DFT results

compound  case  method  remark  result
amorphous SiO2 with 4.1 OH per nm²  band of the bend of OH bonded to Si (the highest in wavenumber of 3 such; one mode per cell) at the reacting site before the step O-H* + SiMe3Cl → O-SiMe3* + HCl, 1.5 nm² cell  PBEsol  not checked against measurements; one small patch, and a learned potential made the glass; rough, from few k-points  IR band intensity per simulation cell (sum over both field directions parallel to the surface) 180 km/mol
β-Si₃N₄(0001) with NH₂ and NH coverages of 6.0 and 6.0 nm⁻²  band of the antisymmetric N-H stretch of hydrogen-bonded NH2 bonded to Hf and Si (one mode per cell) at the reacting site before the step N-HfCl3* + NH3 → N-HfCl2(NH2)* + HCl (earlier: HfCl4 binds at N-H and loses Cl as HCl), 1.5 nm² cell  PBEsol  not checked against measurements  IR band intensity per simulation cell (electric field along the surface normal) 43 km/mol
α-Al₂O₃(0001) (hydroxylated, bridging OH: 15.3 nm⁻²)  band of the bend of OH bonded to two Al (the 2nd highest in wavenumber of 3 such; one mode per cell) at the reacting site before the step O-H* + MoF6 → O-MoF5* + HF, 1.4 nm² cell  PBEsol  not checked against measurements; less sure, as it couples to atoms that were held; rough, from few k-points  IR band intensity per simulation cell (sum over both field directions parallel to the surface) 22 km/mol
otherwise H-saturated Si(110) surface  band of the scissor of SiH2 bonded to Cl and Si (one mode per cell) at the reacting site before the step SiH2Cl* → SiH* + HCl(g) (at two bonded surface atoms (Si-SiH2Cl and Si-H)), 1.3 nm² cell  r2SCAN+rVV10  not checked against measurements; this method's intensities are noisy on Si and Ge, and weak ones by twofold or more  IR band intensity per simulation cell (electric field along the surface normal) 3.8 km/mol
hydroxylated monoclinic HfO₂(-111) slab carrying 2.3 bridging and 2.3 terminal OH groups per square nanometer  band of the O-H stretch of hydrogen-bonded OH bonded to two Hf (the 3rd highest in wavenumber of 3 such; one mode per cell) at the reacting site after the step (O)2HfCl2* + H2O → (O)2HfCl(OH)* + HCl (earlier: HfCl4 binds at O-H and loses Cl as HCl, then the grafted group loses Cl as HCl to another O-H), 1.3 nm² cell  PBEsol  not checked against measurements; the product may have lower forms; rough, from few k-points  IR band intensity per simulation cell (sum over both field directions parallel to the surface) 3100 km/mol